First-principles data

| Formula | Symmetry | System | Method | Result | expt. |
|---|---|---|---|---|---|
| stannite copper magnesium tin sulfide | - | Sb replacing Sn | r2SCAN with HSE06 band edges | transition level above valence band (+1/0) 0.79 eV; transition level below conduction band (+1/0) 0.69 eV; transition level above valence band (0/-1) 1.31 eV; transition level below conduction band (0/-1) 0.17 eV | - |
| bismuth oxyselenide (Bi<sub>2</sub>O<sub>2</sub>Se) | I4/mmm, No. 139 | (101) facet, Bi termination above O, from the bulk band edges | DFT-r2SCAN | ionization potential 4.33 eV | Bi2O2Se (I4/mmm): ionisation energy = 5.1 eV (n-type, valence band level) |
| F<sub>2</sub>O<sub>7</sub>Te<sub>2</sub>V<sub>2</sub> | P-1, No. 2 | (010) facet, O termination above F, from the bulk band edges | DFT-HSE06 | electron affinity 3.99 eV | - |
| NiCoCr<sub>4</sub>S<sub>8</sub> (nickel cobalt chromium sulfide) | F-43m, No. 216 | (100) facet, Ni termination above Cr<sub>2</sub>S<sub>4</sub>, from the bulk band edges | DFT-HSE06 | electron affinity 4.92 eV | - |